We ran r2SCAN ΔSCF on r2SCAN+rVV10 geometries on a Hf atom (in C7H12HfNO; bonded to O, N and 5 C, and to 2 O of the surface) of the adsorbed product of the step O-Hf(C5H5)(NMe2)2* + H2O → O-Hf(C5H5)(NMe2)(OH)* + HNMe2 (earlier: HfCp(NMe2)3 binds at O-H and loses NMe2 as HNMe2) on hydroxylated monoclinic HfO2(-111), with 2.3 terminal OH and 2.3 bridging OH per nm² (coverage 0.76 per nm²) (remark: its lab check passed, but had no case like this; its calibration, in a metal, may not carry over; the product may have lower forms; less sure for a transition metal in a compound) and found that its E_B(Hf 4f7/2) (adsorbate-free surface E_vac = 0, calibrated to one experimental line) is 21.22 eV.